Pd2PtC2 (space group C2) by r²SCAN => density of states N(E) averaged over approximately EF ± 0.2 eV 0.425 states/eV per atom
In3AlSb4 (space group R-3m) by DFT-LDA => density of states N(E) averaged over approximately EF ± 0.2 eV 0.615 states/eV per atom
Fe4IrMnSi2 (space group P-4m2) by HSE => density of states N(E) averaged over approximately EF ± 0.2 eV 0.278 states/eV per atom, spin polarization ratio near the Fermi energy 2.91 %, largest on-site spin moment 3.055 Bohr magnetons
InNbS3 (space group P21/m) by r²SCAN+rVV10 => density of states N(E) averaged over approximately EF ± 0.2 eV 0.201 states/eV per atom
SrPd5Ga2 (space group Immm), +2.4% biaxial strain in the (100) plane, other dimensions held by HSE => density of states N(E) averaged over approximately EF ± 0.2 eV 0.245 states/eV per atom, E(ε) − E(0) 14.66 meV/atom, mean in-plane stress (negative in compression) 5.012 GPa
Mo3Pt4Co (space group Cmm2) by GGA-PBEsol => density of states N(E) averaged over approximately EF ± 0.2 eV 0.903 states/eV per atom, G_Hill 111.7 GPa, Hill Young's modulus EH 296.1 GPa, isotropic Poisson ratio (VRH) 0.326, longitudinal acoustic velocity (polycrystalline average) 5.177 km s⁻¹, polycrystalline transverse sound velocity 2.632 km s⁻¹
YCo2As2 (space group I4/mmm) by HSE12s => density of states N(E) averaged over approximately EF ± 0.2 eV 0.402 states/eV per atom, spin polarization ratio near the Fermi energy -17.43 %, largest on-site spin moment 1.693 Bohr magnetons
Hf2Ge (space group I4/mcm), -0.8% biaxial strain in the (110) plane by WC => density of states N(E) averaged over approximately EF ± 0.2 eV 0.415 states/eV per atom
Nb4Sn3 (space group I4/mmm) by GGA-PBEsol => density of states N(E) averaged over approximately EF ± 0.2 eV 0.644 states/eV per atom
Mn3Si (trimanganese silicide) (space group P63/mmc), parallel magnetic moments by GGA-PBEsol => density of states N(E) averaged over approximately EF ± 0.2 eV 1.394 states/eV per atom, spin polarization ratio near the Fermi energy 43.29 %, largest on-site spin moment 1.249 Bohr magnetons [lab value: Mn3Si (DO3, Fm-3m): ordered moment = 1.7 μB (for Mn, B site, neutron diffraction)]
Ru2NiAl3 (space group P4/mmm), +1.6% axial strain in the [001] direction by r²SCAN => density of states N(E) averaged over approximately EF ± 0.2 eV 0.512 states/eV per atom, E(ε) − E(0) 2.369 meV/atom, uniaxial stress (tension positive) 4.159 GPa
CoAl3 (space group P63/mmc), +2.25% axial strain in the [0001] direction by r²SCAN => density of states N(E) averaged over approximately EF ± 0.2 eV 0.190 states/eV per atom, E(ε) − E(0) 6.101 meV/atom, uniaxial stress (tension positive) 6.122 GPa